Simulation summary

HfNiSi2 (Pmn21) by PET-OMat-S (machine-learned potential) => shear modulus (Hill average) 55.03 GPa, Young's modulus (Hill average) 146.6 GPa, Poisson's ratio (Hill average) 0.332, longitudinal speed of sound in a polycrystal 5.055 km/s, transverse speed of sound in a polycrystal 2.534 km/s, elastic Debye temperature 349.4 K
YHfNb2Ge2 (P4mm) by SCAN => volume 19.6 Å³ per atom
In4AlP5 (I-4) by DFT (r2SCAN) => volume 24.6 Å³ per atom
tetragonal ordered Hg₀.₈Zn₀.₂S (I4̄m2), using the Cd₄ZnS₅ cell parameters by DFT-PBEsol => lowest optical phonon at the zone centre (negative if imaginary) 17.77 cm⁻¹
rhombohedral ordered AlP₀.₅As₀.₂₅Sb₀.₂₅ (R3m), (0001) in-plane biaxial strain of +1.5% by r2SCAN50 => calculated band gap 3.10 eV
rhombohedral NaGaO₂ (R3̄m), using the CuGaO₂ cell parameters by r2SCAN-L => calculated band gap 1.83 eV
RuPt5Al6 (C2/m) by MACE-MPA-0 (machine-learned potential) => shear modulus (Hill average) 60.28 GPa, Young's modulus (Hill average) 163.4 GPa, highest zone-centre vibration of the computed cell 323.3 cm⁻¹, Poisson's ratio (Hill average) 0.355, longitudinal speed of sound in a polycrystal 4.748 km/s, transverse speed of sound in a polycrystal 2.248 km/s
Cu2GeTe3 (Imm2) by DFT-PBEsol (remark: metallic, and in good metals electrons carry most of the heat; the lattice part leaves out scattering by electrons, so may be too high) => electronic thermal conductivity by Wiedemann Franz at 300 K (PBEsol + spin-orbit coupling) 9.800 W/(m K), lowest optical phonon at the zone centre (negative if imaginary) 46.13 cm⁻¹, mean lattice thermal conductivity at 300 K 9.467 W/(m K), mean lattice thermal conductivity at 300 K with a single isotope of each element 9.712 W/(m K) [experimental value: Cu2GeTe3 (phase not stated): thermal conductivity 13 W/(m K) (sample with excess Te)]
rhombohedral Sr₂AgP (R3̄m) by DFT-PBEsol => shear modulus (Hill average) 16.31 GPa, Young's modulus (Hill average) 41.21 GPa, elastic constant C11 58.70 GPa, elastic constant C12 18.06 GPa, elastic constant C13 20.93 GPa
rhombohedral LuScB₂O₆ (R3̄) by DFT-PBEsol => volume 10.5 Å³ per atom
CoNiCuAl3 (P3m1), -1.6% biaxial strain in the (11-20) plane by EAM (force field) => volume 13.1 Å³ per atom
HgZn4Te3S2 (P1) by r2SCAN-L (remark: doubtful: it includes the strain energy of another functional's geometry) => energy of mixing from HgZn4S5 and HgZn4Te5 in the I-4 structure 28.00 meV/atom